## BiSb$_{3}$O$_{8}$ in C2
MACE-MPA-0 (machine-learned potential) results
arithmetic mean of the Voigt and Reuss shear moduli: 52.90 GPa
Young's modulus (Voigt–Reuss–Hill average): 128.3 GPa
highest phonon frequency at q = 0 for the cell used in the calculation: 742.0 cm-1
formation energy referenced to the C2/c phases of BiO$_{2}$ and SbO$_{2}$: -110.3 meV per atom
ν$_{VRH}$: 0.213
aggregate compressional wave velocity V$_{P}$: 4.531 km s⁻¹